According to HSE06 on r²SCAN geometries, an In atom (bonded to 6 O; 3.98 Å from the defect) at an O vacancy (charge 0; the missing O was bonded to 3 In and 1 Ga; nearest metals In at 1.7 Å, Ga at 1.8 Å, In at 2.4 Å, In at 2.6 Å and Zn at 3.3 Å) in reduced-density amorphous InGaZnO4 (ρ = 5.53 g cm⁻³) (remark: such values missed their lab check, which had only other elements; a learned potential made the glass) has a QCC C_Q for In-115 of -163 MHz.

At the LAK on r²SCAN geometries level, an In atom (bonded to 5 O at 2.01 to 2.33 Å) in In-Ga-Zn oxide (amorphous, 4:2:3 metal atomic ratio) (defect-free, quenched sample 1) (remark: such values missed their lab check, which had only other elements; a learned potential made the glass; the sign means little, as η is near 1) shows a QCC C_Q for In-115 of -272 MHz.

According to DFT-r2SCAN, an In atom (bonded to 6 O at 2.12 to 2.43 Å) in amorphous indium-zinc oxide (2:1 In:Zn) (defect-free, quenched sample 2) (remark: such values missed their lab check, which had only other elements; a learned potential made the glass) has a QCC C_Q for In-115 of 289 MHz and a quadrupolar asymmetry parameter η_Q of 0.32.

At the DFT-r2SCAN level, an In atom (bonded to 6 O at 2.06 to 2.32 Å) in In-Ga-Zn oxide (amorphous, 2:2:1 metal atomic ratio) (defect-free, quenched sample 3) (remark: such values missed their lab check, which had only other elements; a learned potential made the glass) shows a QCC C_Q for In-115 of -263 MHz and a quadrupolar asymmetry parameter η_Q of 0.62.

According to HSE06 on r²SCAN geometries, an In atom (bonded to 6 O at 2.05 to 2.30 Å) in amorphous In-Ga-Zn oxide (In:Ga:Zn = 3:1:2) (defect-free, quenched sample 2) (remark: such values missed their lab check, which had only other elements; a learned potential made the glass) has a QCC C_Q for In-115 of -249 MHz.

At the LAK on r²SCAN geometries level, an In atom (bonded to 7 O; to 6 O without the defect; 2.42 Å from the defect) at interstitial H (charge -1; as a hydroxyl; nearest metals In at 2.4 Å, Ga at 2.5 Å, In at 2.5 Å, In at 2.7 Å and Ga at 3.0 Å) in amorphous indium-gallium oxide (1:1 In:Ga) (remark: such values missed their lab check, which had only other elements; a learned potential made the glass; metals trap two of the electrons, and in HSE06 such forms are almost never as stable as charge +1; includes a lasting rearrangement of the glass) shows a QCC C_Q for In-115 of 196 MHz.

According to HSE06 on r²SCAN geometries, an In atom (bonded to 5 O; 2.62 Å from the defect) at an O vacancy (charge +2; the missing O was bonded to 4 In; nearest metals In at 2.1 Å, In at 2.5 Å, In at 2.6 Å, In at 2.7 Å and Zn at 3.6 Å) in In-Ga-Zn oxide (amorphous, 2:1:1 metal atomic ratio) (remark: such values missed their lab check, which had only other elements; a learned potential made the glass) has a QCC C_Q for In-115 of -209 MHz.

According to LAK on r²SCAN geometries, an In atom (bonded to 6 O; 3.99 Å from the defect) at an O vacancy holding two H (charge 0; as two H on metals; the missing O was bonded to 3 In and 1 Zn; nearest metals In at 2.1 Å, In at 2.1 Å, In at 2.1 Å, In at 3.3 Å and In at 3.8 Å) in In-Ga-Zn oxide (amorphous, 4:1:1 metal atomic ratio) (remark: such values missed their lab check, which had only other elements; a learned potential made the glass; includes a lasting rearrangement of the glass) has a QCC C_Q for In-115 of -184 MHz.

According to HSE06 on r²SCAN geometries, an In atom (bonded to 5 O at 2.09 to 2.37 Å) in In-Ga-Zn oxide (amorphous, 1:1:2 metal atomic ratio) (defect-free, quenched sample 3) (remark: such values missed their lab check, which had only other elements; a learned potential made the glass) has a QCC C_Q for In-115 of -244 MHz.

At the r²SCAN with semicore states level, an In atom (bonded to 5 O at 2.05 to 2.29 Å) in In-Ga-Zn oxide (amorphous, 3:1:1 metal atomic ratio) (defect-free, quenched sample 1) (remark: such values missed their lab check, which had only other elements; a learned potential made the glass) shows a QCC C_Q for In-115 of 153 MHz.

According to LAK on r²SCAN geometries, an In atom (neighbours O at 2.03, 2.05, 2.12, 2.23 and 2.43 Å; nearest metal Zn at 3.15 Å; 2.76 Å from the defect) at interstitial H (charge +1; as a hydroxyl; nearest metals Zn at 2.4 Å, Zn at 2.5 Å, In at 2.8 Å, Ga at 3.0 Å and In at 3.1 Å) in amorphous In-Ga-Zn oxide (In:Ga:Zn = 2:1:2) (remark: such values missed their lab check, which had only other elements; a learned potential made the glass) has a QCC C_Q for In-115 of -293 MHz and a quadrupolar asymmetry parameter η_Q of 0.80.

According to r²SCAN with semicore states, an In atom (bonded to 6 O at 2.05 to 2.42 Å) in In-Ga-Zn oxide (amorphous, 5:1:6 metal atomic ratio) (defect-free, quenched sample 3) (remark: such values missed their lab check, which had only other elements; a learned potential made the glass) has a QCC C_Q for In-115 of 254 MHz.

According to DFT-r2SCAN, an In atom (bonded to 4 O; to 5 O without the defect; 2.69 Å from the defect) at an O vacancy (charge +2; the missing O was bonded to 3 In and 1 Zn; nearest metals In at 2.3 Å, Zn at 2.5 Å, In at 2.7 Å, In at 3.2 Å and In at 3.3 Å) in amorphous indium-zinc oxide (1:2 In:Zn) (remark: such values missed their lab check, which had only other elements; a learned potential made the glass) has a QCC C_Q for In-115 of -265 MHz and a quadrupolar asymmetry parameter η_Q of 0.86.

At the DFT-r2SCAN level, an In atom (bonded to 5 O; to 6 O without the defect; 2.73 Å from the defect) at an O vacancy (charge +2; the missing O was bonded to 3 In and 2 Zn; nearest metals In at 2.0 Å, In at 2.4 Å, Zn at 2.5 Å, Zn at 2.7 Å and In at 2.7 Å) in amorphous In-Zn oxide (In:Zn = 1:1) (remark: such values missed their lab check, which had only other elements; a learned potential made the glass) shows a QCC C_Q for In-115 of -212 MHz and a quadrupolar asymmetry parameter η_Q of 0.75.

According to DFT-r2SCAN, an In atom (bonded to 6 O; to 5 O without the defect; 3.58 Å from the defect) at an O vacancy holding two H (charge 0; as two H on metals; the missing O was bonded to 2 In, 1 Ga and 1 Zn; nearest metals In at 1.8 Å, Ga at 2.1 Å, Zn at 2.4 Å, In at 2.4 Å and In at 3.4 Å) in amorphous In-Ga-Zn oxide (In:Ga:Zn = 2:3:1) (remark: such values missed their lab check, which had only other elements; a learned potential made the glass) has a QCC C_Q for In-115 of 301 MHz and a quadrupolar asymmetry parameter η_Q of 0.37.

At the LAK on r²SCAN geometries level, an In atom (bonded to 5 O; 2.63 Å from the defect) at an O vacancy (charge +2; the missing O was bonded to 3 In; nearest metals In at 2.3 Å, In at 2.5 Å, In at 2.6 Å, In at 2.6 Å and Ga at 3.5 Å) in amorphous indium-gallium oxide (3:1 In:Ga) (remark: such values missed their lab check, which had only other elements; a learned potential made the glass) shows a QCC C_Q for In-115 of 280 MHz.